First-principles data

compound & space group & method & lightness (L*) & CIELAB a* & CIELAB b* & C* \\
\hline
Ir2ZnB2 & I4/mmm & r2SCAN & 69 & 5 & -3 & 6 \\
BaMg$_{3}$Pt & Pm$\bar{3}$m & r2SCAN & 74 & -2 & -5 & 5 \\
V$_{3}$Mo$_{2}$Rh & P4/mmm & r2SCAN & 83 & 2 & 5 & 6 \\
Sc$_{5}$RuAl$_{2}$ & Pbam & r2SCAN & 77 & 3 & 1 & 3 \\
Au$_{7}$In$_{2}$Ge$_{2}$ & C2/m & r2SCAN & 89 & -1 & 2 & 2 \\
Sr$_{2}$Ir$_{4}$AlGe$_{3}$ & P$\bar{4}$m2 & r2SCAN & 76 & 5 & -1 & 5 \\
SrY$_{5}$In$_{6}$ & Immm & r2SCAN & 82 & -2 & -1 & 3 \\
Ti$_{3}$VMo$_{4}$ & Immm & r2SCAN & 82 & 0.00 & 3 & 3 \\
YNiCuSn$_{2}$ & I$\bar{4}$m2 & r2SCAN & 73 & -2 & -1 & 3 \\
Ti$_{5}$CrRu$_{4}$ & P4/mmm & r2SCAN & 81 & 0.00 & -1 & 1 \\
BaPt2Sn & Pnma & r2SCAN & 77 & 1 & 3 & 3 \\
Ti$_{8}$C$_{3}$P$_{2}$N$_{3}$ & P$\bar{3}$m1 & r2SCAN & 76 & 5 & 5 & 7 \\
HfZrZn$_{2}$ & P4/mmm & r2SCAN & 80 & -2 & 1 & 2 \\
Ni4AlGe & Pmc21 & r2SCAN & 79 & 2 & 9 & 9 \\
YMgPd$_{5}$As$_{2}$ & P4/mmm & r2SCAN & 81 & 1 & 7 & 7 \\
CaNi3As2 & C2/m & r2SCAN & 74 & 1 & 5 & 5 \\